Calculated properties

At the r2SCAN meta-GGA level, WTiO4 (tungsten titanium oxide) in Cmmm, no. 65 (+3% equibiaxial strain in (010), other strain components zero) shows a density of states within about 0.2 eV of the Fermi level of 0.689 states/eV per atom and a mean in-plane stress, positive in tension of 17.62 GPa.
According to DFT (PBEsol), manganese titanate-II (-2.25% equibiaxial strain in (0001), other strain components zero) has a calculated band gap of 0.55 eV.